Within r²SCAN+rVV10, CsBrF (I4/mmm) is found to have a r.m.s. amplitude of thermal vibration of Cs along the c-axis at T = 298 K of 0.155 Å, an rms thermal displacement of Cs atoms normal to the c axis at 298 K of 0.157 Å, a r.m.s. amplitude of thermal vibration of Br along the c-axis at T = 298 K of 0.162 Å, an rms thermal displacement of Br atoms normal to the c axis at 298 K of 0.164 Å, a r.m.s. amplitude of thermal vibration of F along the c-axis at T = 298 K of 0.154 Å and an rms thermal displacement of F atoms normal to the c axis at 298 K of 0.177 Å.
Within r2SCAN meta-GGA, NiPd3Si4 (P21/m) is found to have a square root of the a-axis mean-square displacement of Ni at 298 K of 0.072 Å, a u$_{rms}$(Ni) along b at 298 K of 0.084 Å, a r.m.s. amplitude of thermal vibration of Ni along the c-axis at T = 298 K of 0.071 Å, a square root of the a-axis mean-square displacement of Pd at 298 K of 0.066 Å, a u$_{rms}$(Pd) along b at 298 K of 0.084 Å and a r.m.s. amplitude of thermal vibration of Pd along the c-axis at T = 298 K of 0.069 Å.
Within r2SCAN meta-GGA, BaZnOSe (Cmcm) is found to have a square root of the a-axis mean-square displacement of O at 298 K of 0.135 Å, a u$_{rms}$(O) along b at 298 K of 0.120 Å, a r.m.s. amplitude of thermal vibration of O along the c-axis at T = 298 K of 0.115 Å, a square root of the a-axis mean-square displacement of Se at 298 K of 0.082 Å, a u$_{rms}$(Se) along b at 298 K of 0.093 Å and a r.m.s. amplitude of thermal vibration of Se along the c-axis at T = 298 K of 0.108 Å.
Sr3TeSe2 (P-3m1) was studied in r²SCAN+rVV10, where its r.m.s. amplitude of thermal vibration of Sr along the c-axis at T = 298 K equals 0.100 Å, its rms thermal displacement of Sr atoms normal to the c axis at 298 K equals 0.099 Å, its r.m.s. amplitude of thermal vibration of Te along the c-axis at T = 298 K equals 0.096 Å, its rms thermal displacement of Te atoms normal to the c axis at 298 K equals 0.099 Å, its r.m.s. amplitude of thermal vibration of Se along the c-axis at T = 298 K equals 0.099 Å and its rms thermal displacement of Se atoms normal to the c axis at 298 K equals 0.097 Å.
Within r2SCAN meta-GGA, AuZnF$_6$ (P2$_1$/c) is found to have a square root of the a-axis mean-square displacement of Zn at 298 K of 0.103 Å, a u$_{rms}$(Zn) along b at 298 K of 0.095 Å, a r.m.s. amplitude of thermal vibration of Zn along the c-axis at T = 298 K of 0.106 Å, a square root of the a-axis mean-square displacement of Au at 298 K of 0.089 Å, a u$_{rms}$(Au) along b at 298 K of 0.087 Å and a r.m.s. amplitude of thermal vibration of Au along the c-axis at T = 298 K of 0.091 Å.
phoenicochroite (CrPb$_2$O$_5$) was studied in r2SCAN meta-GGA, where its square root of the a-axis mean-square displacement of Pb at 298 K equals 0.116 Å, its u$_{rms}$(Pb) along b at 298 K equals 0.143 Å, its r.m.s. amplitude of thermal vibration of Pb along the c-axis at T = 298 K equals 0.123 Å, its square root of the a-axis mean-square displacement of Cr at 298 K equals 0.099 Å, its u$_{rms}$(Cr) along b at 298 K equals 0.128 Å and its r.m.s. amplitude of thermal vibration of Cr along the c-axis at T = 298 K equals 0.117 Å.
Ba2GeSe2S2 (P21/m) was studied in r²SCAN+rVV10, where its square root of the a-axis mean-square displacement of Se at 298 K equals 0.125 Å, its u$_{rms}$(Se) along b at 298 K equals 0.145 Å, its r.m.s. amplitude of thermal vibration of Se along the c-axis at T = 298 K equals 0.107 Å, its square root of the a-axis mean-square displacement of S at 298 K equals 0.121 Å, its u$_{rms}$(S) along b at 298 K equals 0.099 Å and its r.m.s. amplitude of thermal vibration of S along the c-axis at T = 298 K equals 0.122 Å.
GaLiCl$_4$ (P2$_1$/c) was studied in r2SCAN meta-GGA, where its square root of the a-axis mean-square displacement of Li at 298 K equals 0.197 Å, its u$_{rms}$(Li) along b at 298 K equals 0.246 Å, its r.m.s. amplitude of thermal vibration of Li along the c-axis at T = 298 K equals 0.220 Å, its square root of the a-axis mean-square displacement of Ga at 298 K equals 0.141 Å, its u$_{rms}$(Ga) along b at 298 K equals 0.184 Å and its r.m.s. amplitude of thermal vibration of Ga along the c-axis at T = 298 K equals 0.156 Å.
Within r²SCAN+rVV10, AmOBr (P4/nmm) is found to have a r.m.s. amplitude of thermal vibration of Am along the c-axis at T = 298 K of 0.117 Å, an rms thermal displacement of Am atoms normal to the c axis at 298 K of 0.075 Å, a r.m.s. amplitude of thermal vibration of O along the c-axis at T = 298 K of 0.124 Å, an rms thermal displacement of O atoms normal to the c axis at 298 K of 0.080 Å, a r.m.s. amplitude of thermal vibration of Br along the c-axis at T = 298 K of 0.116 Å and an rms thermal displacement of Br atoms normal to the c axis at 298 K of 0.112 Å.
ZrHf$_2$Ba$_3$O$_9$ (P$\bar{3}$m1) was studied in r2SCAN meta-GGA, where its r.m.s. amplitude of thermal vibration of Ba along the c-axis at T = 298 K equals 0.082 Å, its rms thermal displacement of Ba atoms normal to the c axis at 298 K equals 0.082 Å, its r.m.s. amplitude of thermal vibration of Hf along the c-axis at T = 298 K equals 0.052 Å, its rms thermal displacement of Hf atoms normal to the c axis at 298 K equals 0.052 Å, its r.m.s. amplitude of thermal vibration of Zr along the c-axis at T = 298 K equals 0.054 Å and its rms thermal displacement of Zr atoms normal to the c axis at 298 K equals 0.054 Å.
Ru$_2$Fe$_2$Sr$_8$O$_{13}$ (C2/m) was studied in r²SCAN+U, where its square root of the a-axis mean-square displacement of Sr at 298 K equals 0.081 Å, its u$_{rms}$(Sr) along b at 298 K equals 0.071 Å, its r.m.s. amplitude of thermal vibration of Sr along the c-axis at T = 298 K equals 0.084 Å, its square root of the a-axis mean-square displacement of Fe at 298 K equals 0.069 Å, its u$_{rms}$(Fe) along b at 298 K equals 0.068 Å and its r.m.s. amplitude of thermal vibration of Fe along the c-axis at T = 298 K equals 0.064 Å.
Within r2SCAN meta-GGA, ZnCa$_2$O$_3$ (Cmc2$_1$) is found to have a square root of the a-axis mean-square displacement of Ca at 298 K of 0.088 Å, a u$_{rms}$(Ca) along b at 298 K of 0.094 Å, a r.m.s. amplitude of thermal vibration of Ca along the c-axis at T = 298 K of 0.079 Å, a square root of the a-axis mean-square displacement of Zn at 298 K of 0.090 Å, a u$_{rms}$(Zn) along b at 298 K of 0.084 Å and a r.m.s. amplitude of thermal vibration of Zn along the c-axis at T = 298 K of 0.090 Å.